DFT results

1. orthorhombic Rh4GaAlSn2 [Pmmm]: HSE12s electronic DOS in a window of about ±0.2 eV centered on the Fermi energy 0.263 states/eV per atom, Hill shear modulus 66.59 GPa, Young's modulus (Voigt–Reuss–Hill average) 179.2 GPa, Poisson's ratio (Hill) 0.345, isotropic aggregate V_P 5.215 km s⁻¹, shear sound speed (polycrystalline) 2.535 km s⁻¹
2. tetragonal CaNbP [P4/nmm]: DFT-PBEsol electronic DOS in a window of about ±0.2 eV centered on the Fermi energy 0.783 states/eV per atom, elastic stiffness constant C11 113.6 GPa, elastic stiffness constant C12 115.3 GPa, elastic stiffness constant C13 47.34 GPa, elastic stiffness constant C33 83.96 GPa, elastic stiffness constant C44 55.79 GPa
3. orthorhombic Cu2SnS3 [Imm2], (001) biaxial strain, ε = +1%: DFT-r2SCAN electronic DOS in a window of about ±0.2 eV centered on the Fermi energy 0.046 states/eV per atom, energy difference ΔE with respect to the unstrained lattice 1.011 meV/atom, mean in-plane stress σ_∥ (positive = tensile) 0.808 GPa
4. tetragonal Ta2Cu [I4/mcm]: r2SCAN+rVV10 electronic DOS in a window of about ±0.2 eV centered on the Fermi energy 0.661 states/eV per atom
5. cubic TiPdNiSi [F-43m]: BLYP electronic DOS in a window of about ±0.2 eV centered on the Fermi energy 0.625 states/eV per atom, average Fermi velocity 3.234 10⁵ m/s
6. orthorhombic La2Al3Ga [Pmm2], lattice parameters set to La2Al3Si values: DFT-r2SCAN (remark: doubtful) electronic DOS in a window of about ±0.2 eV centered on the Fermi energy 0.560 states/eV per atom
7. tetragonal HfTaIn4 [P4/mmm], (001) biaxial strain, ε = +2%: r2SCAN-L electronic DOS in a window of about ±0.2 eV centered on the Fermi energy 0.558 states/eV per atom, energy difference ΔE with respect to the unstrained lattice 9.097 meV/atom, mean in-plane stress σ_∥ (positive = tensile) 2.969 GPa
8. hexagonal Y4C2SbAs [P-6m2]: LAK electronic DOS in a window of about ±0.2 eV centered on the Fermi energy 0.266 states/eV per atom
9. Ag2InGa [P4/mmm]: DFT-r2SCAN electronic DOS in a window of about ±0.2 eV centered on the Fermi energy 0.316 states/eV per atom
10. tetragonal MoRh2Al [P4/mmm]: vdW-DF-C09 electronic DOS in a window of about ±0.2 eV centered on the Fermi energy 0.404 states/eV per atom, average Fermi velocity 5.052 10⁵ m/s
11. Ti4FeNi [P4/mmm]: r2SCAN+SOC electronic DOS in a window of about ±0.2 eV centered on the Fermi energy 0.833 states/eV per atom
12. tetragonal Cu2IrGa [P4/mmm]: DFT-HSE06 electronic DOS in a window of about ±0.2 eV centered on the Fermi energy 0.179 states/eV per atom, average Fermi velocity 9.146 10⁵ m/s